Computed values

We ran r2SCAN on Ba$_{2}$AgCuBi$_{2}$ (space group P$\bar{6}$m2) and found that its DOS near E$_{F}$ (about ±0.2 eV) is 0.025 states/eV per atom.